- excess Co atom dissolved in porous OSG (SiCOH) at two methyl groups per three Si, charge state 0, averaged over cells: DFT (r2SCAN) (remark: the glass is a bond-switching model; charge or spin leaves the guest in some cells; a saddle is unconfirmed; an electronic state is unsure) Bader atomic charge of Co at the TS of the hop 0.50 e, total magnetisation at the diffusion saddle point 1.7 μ_B, d_min(Co–X), X = any atom, migration saddle point 1.54 Å, network deformation energy of the glass in the activated state of the diffusion hop 4.89 eV
- nickel interstitial in amorphous Si₃N₄, -1 charge state, Fermi level at the middle of the gap, averaged over supercells using the most stable site in each: DD-PBE0 on r²SCAN geometries (remark: not checked against measurements; a learned potential made the glass; the guest binds to a flaw of the glass in some cells; charge or spin leaves the guest in some cells) incorporation energy relative to an isolated Ni atom -2.06 eV
- gaseous Co(CO)2(NO)⁻, doublet, anion of: dicarbonyl(nitrosyl)cobalt: ωB97X-D3(BJ) Hirshfeld charge q(Co) -0.14 e, Hirshfeld charge on each CO ligand -0.24 e, Hirshfeld charge on the nitrosyl ligand -0.38 e, Hirshfeld spin on Co -0.75, Hirshfeld spin population per carbonyl ligand 0.23, Hirshfeld spin population on the nitrosyl ligand 1.29
- hexagonal GaN (gallium mononitride) (space group P6₃mc), interstitial Na atom at the (112̄0) PSF, R = 1/2[11̄01], q = +1: DFT (r2SCAN) QTAIM charge of Na at the energetically most favorable site in the fault 0.82 e, d_min(Na–X) at the minimum-energy site in the fault, X = any neighbouring atom 2.28 Å, Bader charge on Na in the bulk-like region far from the fault 0.79 e, Na nearest-neighbour distance far from the fault plane 2.134 Å
- Ta_W with an adjacent Se vacancy in freestanding single-layer 2H-WSe₂: hybrid DFT (HSE06) (remark: depends on the cell's size; the carrier is lower when delocalised; such values missed their lab check) (1+/0) charge transition level above the VBM -0.27 eV, (1+/0) charge transition level below the CBM 2.35 eV, defect level ε(+1/0) with respect to the vacuum level -5.75 eV
- gas-phase ion-pair formation e⁻ + CuCp(OH2) → Cu(OH2)⁺ + Cp⁻ + e⁻: B2GP-PLYP-D3(BJ)//ωB97X-D3(BJ) (remark: not checked against measurements) thermochemical onset at 0 K 7.45 eV
- SrTiO₃–BaTiO₃ perovskite superlattice with (001) orientation, 2 and 2 cation planes in turn, stress-free, space group Cm: r²SCAN+rVV10 (remark: not checked against measurements) maximum displacement d_max of O from its ideal site 0.11 Å
- the aqueous cleavage of the Si-O bond of Si(OH)3-OSi(OH)3 (a cluster model of SiO2) by water, 1 further explicit water, in pure water, associative path: ωB97M-V/SMD//B3LYP-D4 (remark: this method missed its lab check) gas-phase electronic contribution to ΔG‡ at 25 °C 40.1 kJ mol⁻¹, continuum solvation contribution to the Gibbs energy of activation at 25 °C 5.1 kJ mol⁻¹, ZPE correction to the activation free energy at 25 °C 14.4 kJ mol⁻¹, thermal enthalpy term ΔH‡_therm of the Gibbs energy of activation at 25 °C -10.1 kJ mol⁻¹, entropic component of the activation free energy (−TΔS, 25 °C) 58.4 kJ mol⁻¹
- metathesis reaction RhCl(CO)₂ + SiH₂I₂ → RhI(CO)₂ + SiH₂ClI in the gas phase: ωB97X-D3(BJ) d(Rh-Cl) for the reacting bond of reactant 1 2.24 Å, Mayer bond order of the reacting Rh-Cl bond in the first reactant 0.84, Hirshfeld stockholder charge of the first reactant's rhodium atom 0.27 e, length of the silicon–iodine bond that reacts in the second reactant 2.41 Å, Mayer bond order in reactant 2 of the Si–I bond involved in the reaction 1.18, silicon partial charge in reactant 2 (Hirshfeld scheme) 0.24 e
- gaseous SO2(OH), name: hydroxodioxosulfur: r²SCAN-D4//ωB97X-D3(BJ) (remark: not checked against measurements) vertical IE 10.80 eV, adiabatic ionisation potential (AIP) 9.62 eV, vertical electron affinity 2.03 eV, electron affinity (adiabatic) 2.97 eV, VDE (anion) 3.54 eV
- gas-phase dissociative ionization e⁻ + Mo(O)Me → MoMe + O⁺ + 2 e⁻: PBE0-D3(BJ)//ωB97X-D3(BJ) (remark: not checked against measurements) thermochemical onset at 0 K 19.63 eV
- isolated neutral N–Nb atom pair, lowest state found, E(AB) − E(A) − E(B): scalar-relativistic Hartree-Fock (remark: not checked against measurements) interaction energy at a separation of 0.15 Å 9487.2 eV, interaction energy at a separation of 0.2 Å 5574.7 eV, interaction energy at a separation of 0.25 Å 3573.7 eV, interaction energy at a separation of 0.3 Å 2356.2 eV, interaction energy at a separation of 0.35 Å 1604.7 eV, interaction energy at a separation of 0.4 Å 1129.2 eV
- gas-phase dissociation Mg(OH)(OEt) → Mg(OEt) + OH: B2GP-PLYP-D3(BJ)//ωB97X-D3(BJ) (remark: not checked against measurements) dissociation energy at 0 K 4.59 eV
- SiHCl₃(ads) on IrSi(011) (b < a < c setting) with outermost Si layer: r²SCAN+rVV10//rev-vdW-DF2 (remark: the same calculation in rev-vdW-DF2 missed its lab check) surface binding energy of the adsorbate, E_b (negative if bound) -0.54 eV, ΔE_form with HCl, SiH₄ and H₂ gases as the energy reference -3.08 eV
- clean Ru(0001), reaction RuCp2 → C10H9Ru* + H* (by C-H scission; RuCp2 = bis(cyclopentadienyl)ruthenium) at a full inhibitor layer of aniline (bound by aniline → C6H6N* + ½ H2; 1.9 per nm²), A = 1.57 nm² per cell: r²SCAN+rVV10 partial charge of the reacting Ru atom at the transition state from Bader analysis 0.07 e, partial charge of the reacting C atom at the transition state from Bader analysis -0.25 e, partial charge of the reacting H atom at the transition state from Bader analysis 0.01 e
- wurtzite GaN alloyed with Ca and Zr at 25% and 25% of the cation sites, respectively, zero pressure, one Ga₂₄Ca₁₂Zr₁₂N₄₈ SQS: r²SCAN+rVV10 average AIM (Bader) charge of Ga 1.62 e, average AIM (Bader) charge of Ca 1.45 e, average AIM (Bader) charge of Zr 2.25 e, average AIM (Bader) charge of N -1.73 e
- amorphous In-Ga-Zn-O (In:Ga:Zn = 1:4:1), O atom (neighbours Ga at 1.83 Å (which has 4 O), Ga at 1.86 Å (4 O); H at 2.22 Å; 2.22 Å from the defect) at interstitial H (charge 0; as H on metal; nearest metals Zn at 1.7 Å, Ga at 2.1 Å, Ga at 2.6 Å, Ga at 2.7 Å and Ga at 3.1 Å): DFT (r2SCAN) (remark: a learned potential made the glass; this form is never the stable one in HSE06) ¹⁷O isotropic hfcc -32.7 MHz, ¹⁷O HFC tensor principal value of least magnitude -17.3 MHz, ¹⁷O hyperfine principal value (intermediate in magnitude) -17.7 MHz, largest-magnitude ¹⁷O A-tensor principal component -63.2 MHz
- the reactant complex of the gas-phase silylation AlF3 + Si2H6 → Al(SiH3)F2 + SiH3F, singlet: ωB97X-D3(BJ) distance between the Si and F atoms that become bonded in the reaction 3.08 Å, Mayer bond order (MBO) of the Si–F bond created during the reaction 0.03
- α-cristobalite SiO₂(101) with 4.9 single Si-OH groups per nm², reaction O-Zr(NMe2)3* → O-Zr(NMe2)(NMeCH2)* + HNMe2 (hydrogen transfer between ligands; following O-H* + Zr(NMe2)4 → O-Zr(NMe2)3* + HNMe2; the grafted Zr is bonded to one O and one OH of the surface), A = 1.63 nm² per surface cell: rev-vdW-DF2//r²SCAN+rVV10 (remark: not checked against measurements; a lower path may exist) forward reaction barrier, E_a,fwd 1.30 eV
- amorphous Si₃N₄, surface groups: 4.3 NH₂/nm² + 4.3 NH/nm², MoO2Cl2 adsorbed on a full inhibitor layer of pivalic acid (bound by tBuCOOH + NH2* → C5H9O2* + NH3; 3.4 per nm²), less one molecule per cell,, A = 1.16 nm² per cell: transition-state theory on optB88-vdW//r²SCAN+rVV10 (remark: not checked against measurements; one patch of a glass that a learned potential made; the slab has a lower form; with estimated vibrations) Arrhenius activation energy E_a,des for desorption of the intact molecule, T = 400 °C 1.09 eV, log10 of the molecular desorption rate constant in s⁻¹ at 250 °C 8.4, log10 of the molecular desorption rate constant in s⁻¹ at 400 °C 10.8, log10 of the molecular desorption rate constant in s⁻¹ at 550 °C 12.3
- diamond cubic elemental silicon, substitutional Au dopant complexed with a substitutional Te dopant (Au_Si–Te_Si), total magnetic moment 1 μB for q = 0 and 0 μB for q = -1: DD-r²SCAN (remark: such values missed their lab check) vertical photoluminescence energy for electron capture at charge 0 0.10 eV, vertical photoionization energy for electron emission from charge state -1 0.37 eV, vertical luminescence energy for valence-band hole capture, initial defect charge -1 0.77 eV, vertical optical transition energy for hole ionization at q = 0 1.05 eV
- an isolated pair of neutral Cr and Sn atoms, lowest electronic state found, relative to the separate atoms: scalar-relativistic Hartree-Fock (remark: not checked against measurements) interaction energy at a separation of 0.7 Å 611.8 eV, interaction energy at a separation of 0.8 Å 377.2 eV, interaction energy at a separation of 0.9 Å 246.5 eV, interaction energy at a separation of 1 Å 166.8 eV, interaction energy at a separation of 1.1 Å 112.5 eV, interaction energy at a separation of 1.2 Å 76.08 eV
- N on O's site in amorphous Ga-Zn oxide (Ga:Zn = 5:1), at an O site originally bonded to Ga at 1.86 Å, Ga at 1.89 Å, Ga at 1.98 Å: DFT (r2SCAN) (remark: a learned potential made the glass; not checked against measurements, and a related check on crystals missed; a single hole may be bound too weakly; one site in one model; may include the glass's own relaxation) (1+/0) charge transition level below the CBM 1.81 eV, (0/1-) charge transition level below the CBM 1.27 eV, (1+/0) charge transition level above the VBM 0.35 eV, (0/1-) charge transition level above the VBM 0.89 eV
- amorphous In-Ga-Zn-O (In:Ga:Zn = 4:1:1), O atom (bonded to 3 In and 1 Zn; 3.79 Å from the defect) at an O vacancy holding one H (charge -1; as H on metal; the missing O was bonded to 2 In, 1 Ga and 1 Zn; nearest metals Zn at 1.8 Å, In at 1.8 Å, Zn at 2.5 Å, In at 2.7 Å and In at 3.5 Å): HSE06 on r²SCAN geometries (remark: such values missed their lab check; a learned potential made the glass; it may ionize in a larger cell; metals trap two of the electrons, and in HSE06 such forms are almost never as stable as charge +1; the sign means little, as η is near 1) ¹⁷O C_Q 3.06 MHz
- wurtzite GaN alloyed with Li and Zr at 2.08% and 4.17% of the cation sites, respectively, zero pressure, one Ga₄₅Zr₂LiN₄₈ SQS: r²SCAN+rVV10 (remark: not checked against measurements) square of the thickness-mode electromechanical coupling factor k_t 2.5 %
- bare monoclinic HfO2(001), C atom (in CH3; bonded to 3 H, and to Hf of the surface) of reacted AlMe3 (split into C2H6Al (on Hf and O) and CH3 (on Hf)), coverage 0.95 per nm²: r²SCAN ΔSCF on r²SCAN+rVV10 geometries (remark: its lab check passed, but had no case like this; the surface is metastable, as it has a lower form; other products may be lower) C 1s binding energy (referenced to the vacuum level of the adsorbate-free surface, calibrated to one measured line) 288.24 eV
- bond scission of adsorbed Mo(CH₂CHCH₂)₄ that gives Mo(CH₂CHCH₂)₃(CH₂CHCH)* and H* on molybdenum (110): rev-vdW-DF2 (remark: this method puts whole depositions too far uphill) reaction energy with each species adsorbed separately -4.42 eV
- polar Pca2₁ HfO₂ with cation-site fractions of 12.5% Gd and 12.5% Nb, zero pressure, one Hf₂₄Gd₄Nb₄O₆₄ SQS: DFT-PBEsol (remark: not checked against measurements) a lattice parameter 5.255 Å, b-axis lattice parameter 5.051 Å, c-axis lattice parameter 5.076 Å
- isolated neutral V–Sb atom pair, lowest electronic state located, positive if the negative end points away from Sb: scalar-relativistic r²SCAN dipole moment with the atoms 0.6 Å apart -3.70 D, dipole moment with the atoms 0.7 Å apart -2.93 D, dipole moment with the atoms 0.8 Å apart -3.17 D, dipole moment with the atoms 0.9 Å apart -4.42 D, dipole moment with the atoms 1 Å apart -5.15 D, dipole moment with the atoms 1.1 Å apart -4.39 D
- clean (1̄11) face of ZrO₂ in the monoclinic phase, etch step CH2F2(g) → CH2F (on 1 O) + F (on 1 Zr) (CH2F2 breaking its C-F bond), simulation cell of 1.33 nm²: rev-vdW-DF2//r²SCAN+rVV10 (remark: not checked against measurements) adsorption energy of the pre-reaction complex (negative if exothermic) -0.67 eV, energy change on forming the product from the separated reactants -1.95 eV
- gas-phase reaction InH2(hmds) → InH + SiMe3(NHSiMe3), hmds: bis(trimethylsilyl)amido: r²SCAN-D4//PBE0-D3(BJ) (remark: not checked against measurements) reaction enthalpy ΔH_r at T = 298 K 40.2 kJ mol⁻¹
- Hf(NH₂)I₂/HfN(100) with mixed Hf/N termination: rev-vdW-DF2 shortest interfacial Hf–N bond, adsorbate Hf to surface N 2.08 Å, nearest-neighbour distance from adsorbate Hf to surface Hf 3.08 Å, shortest interfacial I–Hf bond, adsorbate I to surface Hf 3.00 Å, shortest interfacial N–Hf bond, adsorbate N to surface Hf 2.29 Å, d_max(Hf-I) within the adsorbate 3.00 Å, r(Hf–N) within the adsorbate 2.17 Å